Relaxed structures from a DFT study of V on Si's site at the C core of the 90° Shockley partial in SiC (F-43m)

They can include metastable forms and reference structures, such as a clean host or a free molecule. Learned potentials proposed many of the starting structures, and made any amorphous part.

The defect in the dipole's cell (C288Si287V, charge +1), relaxed in r2SCAN:
576
Lattice="15.0888 -15.1411 0.0158 16.9147 15.1411 -0.0209 0 0 12.3218" pbc="T T T"
C 15.71 -12.927 0.012
Si 17.462 -12.285 0.014
C 12.055 -10.413 0.013
C 17.395 -10.398 0.009
Si 13.839 -9.775 0.011
C 8.443 -7.883 0.019
C 13.824 -7.883 0.008
Si 15.609 -7.254 0.006
C 15.645 -5.364 0.005
C 20.925 -5.384 0.003
Si 22.695 -4.794 0.018
Si 6.601 -4.694 0.013
Si 17.432 -4.735 0.002
C 22.744 -2.908 0.018
C 27.838 -2.903 0.011
C 6.525 -2.804 0.008
C 12.196 -2.824 0.001
Si 2.877 -2.196 0.013
Si 14.034 -2.198 0.002
C 2.616 -0.309 0.036
C 14.294 -0.314 0.003
Si 0.815 0.323 0.006
Si 6.052 0.361 0.019
C 16.278 2.211 -0.004
C 27.266 2.169 0.005
Si 29.048 2.838 -0.006
Si 12.824 2.898 -0.001
C 18.153 4.734 -0.001
C 23.547 4.682 0.027
C 12.867 4.765 0.004
Si 25.348 5.332 0.004
Si 14.629 5.377 0.001
Si 19.947 5.356 0.003
C 9.34 7.242 -0.005
C 14.636 7.256 0.003
C 19.966 7.254 0.002
Si 11.103 7.85 0.017
Si 16.401 7.886 -0.002
Si 21.755 7.889 0.007
C 11.08 9.716 0.044
C 16.364 9.774 -0.005
C 21.731 9.79 -0.002
Si 12.824 10.356 0.005
Si 18.129 10.408 -0.007
C 18.032 12.298 -0.013
Si 14.47 12.908 -0.014
Si 10.914 0.5 0.138
Si 23.533 2.759 0.056
Si 24.505 -2.34 0.154
C 25.026 -0.516 0.565
Si 8.814 0.505 1.167
C 26.475 -0.483 1.27
C 9.411 -2.733 1.45
C 13.057 -12.937 1.549
C 20.031 -10.368 1.531
Si 16.509 -9.771 1.549
C 11.13 -7.892 1.55
C 16.491 -7.886 1.546
C 21.776 -7.883 1.536
Si 12.93 -7.255 1.549
Si 18.262 -7.252 1.544
Si 23.545 -7.297 1.548
C 12.966 -5.355 1.548
C 18.292 -5.37 1.543
C 7.55 -5.298 1.549
Si 20.065 -4.756 1.543
Si 9.368 -4.661 1.51
Si 14.772 -4.73 1.546
C 20.148 -2.87 1.537
C 14.879 -2.837 1.547
Si 21.919 -2.276 1.549
Si 11.339 -2.152 1.527
Si 16.696 -2.205 1.538
C 22.167 -0.383 1.484
C 16.937 -0.318 1.525
Si 18.76 0.311 1.496
Si 30.185 0.315 1.509
C 3.262 2.228 1.536
C 13.648 2.22 1.54
C 18.96 2.199 1.526
C 8.449 2.318 1.466
Si 26.245 2.72 1.538
Si 15.424 2.85 1.539
Si 20.79 2.806 1.53
Si 4.985 2.903 1.518
Si 10.2 2.946 1.524
C 15.495 4.737 1.54
C 20.845 4.71 1.541
C 26.242 4.658 1.544
C 10.22 4.795 1.537
Si 6.698 5.4 1.507
Si 11.989 5.379 1.543
Si 17.274 5.368 1.539
C 17.29 7.259 1.54
C 22.666 7.253 1.55
Si 13.748 7.87 1.544
Si 19.071 7.891 1.54
C 13.715 9.751 1.544
C 19.041 9.787 1.537
Si 15.467 10.389 1.535
Si 20.822 10.431 1.537
C 15.376 12.278 1.523
Si 17.116 12.927 1.525
C 16.891 14.82 1.523
Si 14.824 -12.293 1.553
C 14.739 -10.408 1.551
Si 11.13 -9.806 1.553
Si 7.544 -7.229 1.56
C 23.54 -5.447 1.556
Si 25.287 -4.844 1.62
C 3.825 -2.813 1.558
Si 26.949 -2.337 1.557
Si 5.612 -2.144 1.57
C 5.337 -0.257 1.615
C 11.757 -0.3 1.589
Si 3.484 0.343 1.567
Si 13.5 0.328 1.558
C 24.376 2.103 1.649
Si 22.65 5.332 1.565
C 11.989 7.244 1.554
C 25.253 -2.995 1.707
Si 23.908 0.23 1.856
C 9.093 -0.277 2.894
V 27.409 0.233 2.914
Si 8.603 -2.104 3.022
C 29.34 -0.356 3.042
Si 21.337 0.269 3.016
Si 7.579 2.947 3.015
C 7.58 4.802 3.042
C 15.717 -12.927 3.093
Si 17.47 -12.286 3.095
C 12.045 -10.436 3.093
C 17.396 -10.403 3.089
Si 13.838 -9.786 3.091
Si 19.152 -9.761 3.082
C 8.442 -7.885 3.098
C 13.821 -7.892 3.088
C 19.132 -7.888 3.082
Si 15.609 -7.258 3.086
Si 20.896 -7.275 3.079
Si 10.236 -7.231 3.086
C 15.645 -5.368 3.084
C 20.904 -5.417 3.083
C 10.257 -5.304 3.072
Si 22.668 -4.847 3.089
Si 12.082 -4.704 3.088
Si 17.431 -4.736 3.082
Si 6.653 -4.636 3.095
C 22.676 -3.019 3.086
C 27.858 -2.897 3.095
C 12.165 -2.806 3.096
C 17.535 -2.848 3.079
C 6.647 -2.67 3.093
Si 2.871 -2.199 3.091
Si 14.024 -2.191 3.09
Si 19.324 -2.224 3.075
C 2.626 -0.308 3.091
C 14.297 -0.308 3.111
C 19.547 -0.335 3.054
Si 0.83 0.323 3.077
Si 10.865 0.346 3.091
Si 16.104 0.323 3.084
C 11.015 2.237 3.059
C 16.285 2.212 3.076
C 21.657 2.157 3.093
C 27.227 2.156 3.083
C 5.823 2.351 3.07
Si 18.084 2.841 3.071
Si 29.064 2.808 3.071
Si 12.789 2.854 3.075
C 12.846 4.736 3.082
C 18.158 4.735 3.077
C 23.544 4.682 3.127
Si 25.347 5.331 3.088
Si 9.343 5.398 3.072
Si 14.618 5.362 3.08
Si 19.954 5.359 3.081
C 14.629 7.245 3.083
C 9.339 7.253 3.08
C 19.976 7.265 3.08
Si 11.107 7.845 3.099
Si 16.397 7.88 3.08
Si 21.77 7.907 3.085
C 11.092 9.702 3.124
C 16.361 9.769 3.077
C 21.762 9.829 3.077
Si 12.83 10.349 3.089
Si 18.127 10.405 3.075
C 18.028 12.295 3.067
Si 14.492 12.896 3.062
Si 6.016 0.501 3.217
Si 23.522 2.763 3.177
Si 24.353 -2.349 3.26
C 23.848 -0.512 3.721
Si 8.108 0.51 4.252
C 22.309 -0.501 4.4
C 26.747 -0.374 4.549
C 13.05 -12.94 4.634
Si 14.822 -12.297 4.635
C 14.737 -10.41 4.632
C 20.031 -10.363 4.631
Si 11.149 -9.78 4.635
Si 16.508 -9.773 4.629
C 11.14 -7.876 4.625
C 16.489 -7.888 4.627
C 21.78 -7.879 4.62
Si 18.26 -7.255 4.623
Si 23.548 -7.284 4.635
Si 7.542 -7.23 4.638
Si 12.936 -7.248 4.627
C 12.972 -5.354 4.623
C 18.288 -5.376 4.623
C 23.547 -5.425 4.641
C 7.549 -5.301 4.634
Si 20.06 -4.768 4.621
Si 9.365 -4.663 4.624
Si 14.776 -4.73 4.624
C 20.136 -2.892 4.618
C 3.808 -2.832 4.626
C 14.886 -2.841 4.623
C 9.403 -2.735 4.62
Si 21.905 -2.329 4.608
Si 26.977 -2.296 4.628
Si 16.697 -2.205 4.62
Si 5.577 -2.145 4.63
C 16.939 -0.319 4.619
Si 13.436 0.34 4.647
Si 18.739 0.315 4.6
Si 30.183 0.312 4.598
C 3.255 2.229 4.625
C 13.636 2.222 4.62
C 18.948 2.205 4.614
C 8.439 2.32 4.55
Si 15.422 2.846 4.615
Si 20.77 2.822 4.618
Si 4.981 2.909 4.622
Si 10.195 2.901 4.598
C 15.492 4.735 4.62
C 20.838 4.721 4.625
C 26.276 4.716 4.627
C 10.216 4.767 4.608
Si 22.643 5.344 4.648
Si 6.7 5.4 4.593
Si 11.983 5.369 4.624
Si 17.273 5.365 4.618
C 11.987 7.237 4.636
C 17.289 7.256 4.619
C 22.663 7.26 4.63
Si 13.748 7.864 4.625
Si 19.069 7.886 4.62
C 13.718 9.743 4.625
C 19.037 9.78 4.615
Si 15.468 10.389 4.618
Si 20.816 10.422 4.616
C 15.378 12.281 4.61
Si 17.121 12.929 4.608
C 16.905 14.823 4.597
Si 25.303 -4.827 4.679
C 25.286 -2.963 4.73
Si 11.296 -2.154 4.651
C 5.165 -0.283 4.684
C 11.576 -0.27 4.694
Si 3.422 0.335 4.65
C 24.551 2.151 4.738
Si 26.321 2.825 4.663
Si 24.963 0.286 4.947
C 7.826 -0.285 5.962
Si 21.507 0.262 6.045
Si 8.321 -2.138 6.095
C 19.634 -0.337 6.099
C 29.365 -0.34 6.135
Si 27.585 0.279 6.105
C 21.687 2.16 6.135
C 5.875 2.256 6.146
Si 7.589 2.933 6.103
C 7.579 4.79 6.128
Si 9.345 5.386 6.146
Si 14.48 12.904 6.149
C 15.714 -12.927 6.177
Si 17.464 -12.284 6.177
C 12.055 -10.413 6.175
C 17.396 -10.397 6.17
Si 13.84 -9.775 6.174
Si 19.15 -9.742 6.164
C 8.442 -7.879 6.18
C 13.824 -7.883 6.169
C 19.138 -7.869 6.163
Si 15.61 -7.253 6.168
Si 20.908 -7.255 6.161
Si 10.241 -7.238 6.166
C 15.646 -5.364 6.166
C 20.929 -5.38 6.164
C 10.272 -5.329 6.152
Si 22.701 -4.787 6.18
Si 6.601 -4.694 6.174
Si 12.091 -4.715 6.163
Si 17.433 -4.734 6.163
C 22.757 -2.899 6.179
C 27.851 -2.913 6.167
C 6.525 -2.804 6.169
C 12.196 -2.824 6.161
C 17.539 -2.845 6.16
Si 2.879 -2.196 6.176
Si 14.034 -2.197 6.163
Si 19.335 -2.221 6.15
C 2.621 -0.309 6.199
C 14.294 -0.314 6.163
Si 0.824 0.323 6.176
Si 16.092 0.323 6.151
Si 6.052 0.361 6.18
C 16.278 2.212 6.157
C 27.269 2.161 6.168
C 11.072 2.346 6.153
Si 18.077 2.843 6.153
Si 23.532 2.766 6.23
Si 29.052 2.838 6.161
Si 12.824 2.898 6.159
C 18.152 4.734 6.16
C 23.546 4.686 6.189
C 12.867 4.765 6.164
Si 25.346 5.34 6.172
Si 14.629 5.377 6.162
Si 19.947 5.356 6.165
C 9.341 7.243 6.156
C 14.636 7.257 6.165
C 19.966 7.254 6.163
Si 11.104 7.85 6.178
Si 16.401 7.886 6.161
Si 21.754 7.889 6.168
C 11.083 9.718 6.204
C 16.365 9.773 6.159
C 21.731 9.79 6.159
Si 12.829 10.35 6.164
Si 18.13 10.407 6.156
C 18.034 12.297 6.151
Si 24.524 -2.321 6.324
Si 10.915 0.5 6.299
C 25.064 -0.493 6.753
Si 8.815 0.505 7.328
C 26.589 -0.492 7.47
C 9.411 -2.733 7.61
C 22.171 -0.381 7.642
C 8.449 2.318 7.627
C 13.054 -12.934 7.712
Si 14.819 -12.292 7.716
C 14.739 -10.405 7.712
C 20.032 -10.367 7.692
Si 11.132 -9.799 7.717
Si 16.509 -9.77 7.71
C 11.13 -7.886 7.71
C 16.492 -7.884 7.707
C 21.777 -7.882 7.697
Si 12.931 -7.252 7.71
Si 18.263 -7.251 7.705
Si 23.546 -7.295 7.709
Si 7.543 -7.227 7.722
C 12.967 -5.352 7.709
C 18.293 -5.369 7.703
C 23.543 -5.445 7.716
C 7.55 -5.296 7.71
Si 20.067 -4.754 7.704
Si 9.368 -4.66 7.67
Si 14.773 -4.729 7.707
C 20.15 -2.869 7.697
C 3.826 -2.813 7.72
C 14.88 -2.837 7.708
Si 21.923 -2.273 7.709
Si 26.965 -2.33 7.714
Si 11.339 -2.151 7.688
Si 16.696 -2.204 7.699
Si 5.612 -2.144 7.732
C 11.757 -0.3 7.75
C 16.936 -0.318 7.685
Si 3.486 0.343 7.73
Si 13.5 0.328 7.719
Si 18.759 0.312 7.657
Si 30.182 0.315 7.684
C 3.263 2.228 7.698
C 13.647 2.22 7.701
C 18.959 2.2 7.687
Si 26.262 2.735 7.719
Si 20.79 2.807 7.693
Si 4.985 2.904 7.679
Si 10.2 2.946 7.685
Si 15.424 2.85 7.7
C 15.495 4.738 7.702
C 20.845 4.711 7.703
C 26.243 4.669 7.702
C 10.22 4.796 7.698
Si 22.649 5.334 7.729
Si 6.698 5.401 7.668
Si 11.989 5.38 7.704
Si 17.274 5.368 7.701
C 11.989 7.245 7.715
C 17.29 7.26 7.702
C 22.666 7.254 7.711
Si 13.747 7.872 7.707
Si 19.071 7.891 7.702
C 13.714 9.752 7.708
C 19.041 9.787 7.699
Si 15.465 10.393 7.699
Si 20.822 10.431 7.699
C 15.372 12.281 7.689
Si 17.113 12.929 7.689
C 16.889 14.821 7.685
Si 25.29 -4.839 7.782
C 5.338 -0.257 7.777
C 24.381 2.111 7.813
C 25.263 -2.991 7.868
Si 23.913 0.237 8.019
C 9.092 -0.277 9.055
Si 27.408 0.271 9.126
C 17.396 -10.403 9.25
Si 19.151 -9.761 9.243
C 13.824 -7.887 9.249
C 19.132 -7.889 9.243
Si 15.609 -7.255 9.247
Si 20.895 -7.276 9.24
Si 10.237 -7.228 9.247
C 15.646 -5.366 9.245
C 20.903 -5.418 9.243
C 10.258 -5.302 9.233
Si 22.668 -4.849 9.249
Si 12.082 -4.703 9.249
Si 17.432 -4.735 9.243
C 22.675 -3.022 9.244
C 17.535 -2.848 9.239
Si 19.324 -2.224 9.234
Si 8.603 -2.104 9.184
C 19.547 -0.335 9.213
C 29.278 -0.334 9.178
Si 0.825 0.324 9.238
Si 16.104 0.324 9.245
Si 21.337 0.269 9.174
C 11.015 2.237 9.22
C 16.285 2.212 9.237
C 27.243 2.166 9.226
C 5.824 2.351 9.231
Si 18.084 2.841 9.232
Si 29.035 2.825 9.225
Si 7.58 2.946 9.176
Si 12.789 2.854 9.236
C 12.846 4.736 9.243
C 18.158 4.735 9.238
C 7.58 4.801 9.203
Si 25.349 5.334 9.249
Si 9.343 5.398 9.233
Si 14.617 5.363 9.242
Si 19.954 5.359 9.242
C 14.628 7.247 9.245
C 9.338 7.253 9.241
C 19.976 7.265 9.241
Si 16.396 7.882 9.242
Si 21.77 7.907 9.247
C 16.359 9.771 9.239
C 21.763 9.83 9.238
Si 18.125 10.406 9.237
C 18.025 12.296 9.23
Si 14.466 12.917 9.22
C 15.715 -12.926 9.254
Si 17.468 -12.286 9.256
C 12.051 -10.42 9.252
Si 13.837 -9.779 9.251
C 8.442 -7.882 9.259
Si 6.653 -4.636 9.257
C 27.847 -2.899 9.262
C 12.166 -2.805 9.257
C 6.647 -2.67 9.255
Si 2.869 -2.198 9.253
Si 14.025 -2.191 9.251
C 2.623 -0.307 9.253
C 14.297 -0.308 9.272
Si 10.865 0.346 9.252
C 21.657 2.157 9.254
Si 23.525 2.762 9.342
C 23.544 4.684 9.288
Si 11.106 7.846 9.26
C 11.09 9.701 9.285
Si 12.825 10.358 9.253
Si 24.353 -2.35 9.419
Si 6.016 0.501 9.379
C 23.842 -0.515 9.87
Si 8.108 0.51 10.413
C 22.305 -0.504 10.557
C 26.727 -0.375 10.706
Si 30.153 0.312 10.738
C 8.439 2.32 10.711
C 13.037 -12.938 10.788
Si 14.812 -12.298 10.792
C 14.735 -10.41 10.792
C 20.03 -10.364 10.792
Si 11.15 -9.777 10.792
Si 16.506 -9.774 10.79
C 11.14 -7.873 10.786
C 16.489 -7.888 10.788
C 21.778 -7.881 10.781
Si 18.259 -7.256 10.783
Si 23.546 -7.286 10.796
Si 7.543 -7.231 10.8
Si 12.937 -7.247 10.787
C 12.972 -5.353 10.784
C 18.287 -5.377 10.784
C 23.543 -5.43 10.802
C 7.55 -5.301 10.796
Si 20.059 -4.769 10.781
Si 25.298 -4.83 10.839
Si 9.366 -4.663 10.786
Si 14.776 -4.729 10.785
C 20.134 -2.894 10.778
C 3.808 -2.832 10.787
C 14.886 -2.841 10.784
C 9.404 -2.735 10.782
Si 21.902 -2.332 10.765
Si 26.955 -2.271 10.79
Si 11.296 -2.154 10.812
Si 16.698 -2.205 10.78
Si 5.577 -2.145 10.792
C 5.163 -0.283 10.845
C 16.94 -0.319 10.78
Si 3.421 0.335 10.811
Si 13.436 0.34 10.808
Si 18.74 0.315 10.76
C 3.255 2.228 10.786
C 13.636 2.222 10.78
C 18.948 2.205 10.775
Si 15.422 2.846 10.776
Si 20.771 2.821 10.778
Si 26.334 2.815 10.793
Si 4.981 2.909 10.783
Si 10.195 2.901 10.759
C 15.492 4.735 10.78
C 20.838 4.72 10.787
C 26.278 4.714 10.784
C 10.216 4.767 10.769
Si 22.643 5.344 10.809
Si 6.699 5.399 10.754
Si 11.983 5.37 10.785
Si 17.273 5.365 10.779
C 11.986 7.237 10.797
C 17.289 7.256 10.78
C 22.664 7.26 10.792
Si 13.746 7.868 10.787
Si 19.069 7.886 10.781
C 13.714 9.748 10.789
C 19.037 9.78 10.776
Si 15.462 10.396 10.778
Si 20.816 10.422 10.776
C 15.367 12.288 10.768
Si 17.111 12.931 10.767
C 16.885 14.825 10.752
C 25.276 -2.975 10.892
C 11.576 -0.269 10.855
C 24.554 2.143 10.896
Si 24.973 0.262 11.088
C 7.826 -0.285 12.123
Si 21.508 0.259 12.203
Si 27.559 0.286 12.23
Si 19.149 -9.744 12.324
C 19.136 -7.871 12.324
Si 20.905 -7.258 12.321
Si 10.241 -7.24 12.327
C 10.272 -5.33 12.314
Si 12.091 -4.715 12.324
C 17.538 -2.845 12.321
Si 19.335 -2.222 12.31
Si 8.321 -2.138 12.256
C 19.634 -0.339 12.26
C 29.347 -0.337 12.298
Si 16.093 0.323 12.311
C 21.687 2.157 12.295
C 5.875 2.255 12.307
C 11.072 2.346 12.314
Si 18.078 2.843 12.314
Si 7.589 2.933 12.263
C 7.579 4.789 12.288
Si 9.344 5.385 12.307
